Simulation summary

Within r²SCAN+U, B5CoO10Sm (P2_1/c) is found to have a second-order elastic constant C46 of -1.5 GPa.
Within r²SCAN, AuGaTiZn (Pmmm) is found to have a second-order elastic constant C44 of 65.5 GPa, a second-order elastic constant C55 of 68.9 GPa and a second-order elastic constant C66 of 77.9 GPa.
Within r²SCAN, AgS3ScSr (P2_1/m) is found to have a second-order elastic constant C11 of 71.5 GPa, a second-order elastic constant C12 of 33.1 GPa, a second-order elastic constant C13 of 47.5 GPa, a second-order elastic constant C22 of 124 GPa, a second-order elastic constant C23 of 42.2 GPa and a second-order elastic constant C33 of 103 GPa.
Within r²SCAN+U, Co7O12Sb2 (C2) is found to have a second-order elastic constant C44 of 54.7 GPa, a second-order elastic constant C55 of 50.6 GPa, a second-order elastic constant C66 of 60.6 GPa, a second-order elastic constant C15 of 16.7 GPa, a second-order elastic constant C25 of -18.1 GPa and a second-order elastic constant C35 of -2.6 GPa.